VSiC2 (space group P3m1) | PET-MAD-S 1.6 (machine-learned potential) | lowest optical phonon at the zone centre (negative if imaginary): 129.2 cm⁻¹
InAlPSb (space group Pm) | PET-MAD-S 1.6 (machine-learned potential) | transverse speed of sound in a polycrystal: 2.505 km/s | elastic Debye temperature: 276.3 K
In2Sb6Se6Te5S, two-dimensional structure | HSEsol (remark: doubtful: it includes the strain energy of another functional's geometry) | energy of mixing from InSb3Se3Te3 and InSb3Se3S3 as such sheets: 14.73 meV/atom
CsKH2F4 (space group I422) | HSE06@PBE | computed smallest direct gap: 8.619 eV
CrVO3 (space group R3c), Mn incorporated on the vanadium sublattice, 1 in 8 | r²SCAN | density of states within about 0.4 eV of the Fermi level: 0.240 states/eV per atom | spin polarisation near the Fermi level: -100 % | net spin moment of the cell: 6 μB | largest spin moment on one atom: 3.697 μB
Ga (space group Cmce) | optB88-vdW | density of states within about 0.4 eV of the Fermi level: 0.255 states/eV per atom
AuCuInSn (space group P3m1) | GGA-PBE | density of states within about 0.4 eV of the Fermi level: 0.340 states/eV per atom
CoPtCu (space group P3m1), (11-20) facet, 6.6 Å film | EAM (force field) | surface energy: 2.4 J/m²